crystal  symmetry  case  functional  remark  result
Ta2Mo3  P4/mmm  (101) surface, 12.5 Å film  r²SCAN  -  electron work function 3.63 eV
ordered SnS$_{1.5}$Te$_{0.5}$  P1  -  r²SCAN+D3(BJ)  -  cell parameter a 3.754 Å; lattice parameter b 6.534 Å; unit cell dimension c 13.08 Å
InGaSb2  Pmc21  (110) surface, 7.7 Å film  SCAN+rVV10  -  electron affinity (EA) 4.02 eV
TaPd$_{8}$(100)  I4/mmm  slab thickness = 8.2 Å  HSE06  -  DOS within ~0.2 eV of E$_{F}$ 0.546 states/eV per atom
Be$_{2}$Zn$_{3}$SSe$_{4}$(010)  Cm  slab thickness = 3.8 Å  r²SCAN  -  surface energy σ 0.33 J m-2
AgAl4  I4/mmm  Li substituting for Ag, 1 in 5  PBEsol  -  energy of substitution -0.38 eV
Co$_{2}$Se$_{3}$(0001)  R$\bar{3}$c  slab thickness = 5.2 Å  r²SCAN  doubtful  surface energy σ 0.59 J m-2
RuBiSb  P2$_{1}$/c  -  PBEsol  -  Hill shear modulus 68.77 GPa; polycrystalline Young's modulus (Hill) 172.7 GPa; Hill-averaged Poisson ratio 0.255; v$_{L}$ (polycrystal) 4.412 km/s; isotropic aggregate V$_{S}$ 2.529 km/s; elastic-constant Debye temperature T$_{D}$ 297.5 K